First-principles data

At the r2SCAN with HSE06 band edges level, a missing As atom (VAs) in SrZn2As2O8 (space group P2_1/c, #14) (Wyck. 4e, frac. coords [0.45, 0.7, 0.06]) shows a (0/-1) acceptor level above the valence band of 2.83 eV, a (0/-1) acceptor level below the conduction band of 2.25 eV, a (-1/-2) double acceptor level above the valence band of 3.45 eV, a (-1/-2) double acceptor level below the conduction band of 1.62 eV, a (-2/-3) triple acceptor level above the valence band of 3.77 eV and a (-2/-3) triple acceptor level below the conduction band of 1.30 eV. According to r2SCAN with HSE06 band edges, a Sc-on-vanadium antisite defect (Sc_V) in VScO4 (space group Cmcm, #63) has a (+4/+3) transition level above the valence band of 0.18 eV and a (+4/+3) transition level below the conduction band of 4.45 eV. According to r2SCAN with HSE06 band edges, a Si-on-N antisite defect (SiN) in alpha-CaSiN2 (8c (0.15, 0.72, 0.04)) (remark: further charges may be stable) has a (+3/+1) transition level above the valence band of 1.50 eV, a (+3/+1) transition level below the conduction band of 3.25 eV, a (+1/0) donor level above the valence band of 1.67 eV, a (+1/0) donor level below the conduction band of 3.08 eV, a (0/-1) acceptor level above the valence band of 2.42 eV and a (0/-1) acceptor level below the conduction band of 2.33 eV. At the HSE06 level, Pb on the Bi site (PbBi) in BiTlS2 (space group R-3m, #166) shows a (0/-1) acceptor level above the valence band of 0.00 eV and a (0/-1) acceptor level below the conduction band of 0.83 eV.